Cd3Zn3Te3SSe2 (Cm) was studied in PBEsol, where its electron band mass equals 0.06 m_0. Within PBEsol, Sc6GeS5 (C2/m, #12) is found to have a density of states within about 0.4 eV of the Fermi energy of 0.432 states/eV per atom, an isotropic shear modulus μ (Hill approximation) of 61.84 GPa, a Hill Young's modulus EH of 154.6 GPa, a VRH Poisson's ratio of 0.250, a polycrystalline longitudinal sound velocity of 6.845 km s⁻¹ and an aggregate shear-wave velocity VS of 3.954 km s⁻¹.